Calculated properties

- InGaZnO4 (amorphous), reaction Ga-O + H2 → Ga-H + H-O of one molecule with one Ga-O bond, at one 1.89 Å bond picked for a low transition state, with the attacked Ga bonded to 5 O, and the leaving O to 2 Ga and 1 Zn at angles of 96° and 149° to the bond, in the product: r2SCAN+rVV10 (remark: a learned potential made the glass; other bonds change too; reducing the cations instead may be far more favourable; the attacked bond doesn't fully break) internuclear distance r between the attacked gallium and the leaving oxygen 2.11 Å, r(Ga_attacked–H_mol) for the molecule's attacking atom 1.90 Å, H–H separation between the attacking and transferring atoms of the molecule 3.29 Å, r(leaving O···transferred H) 1.01 Å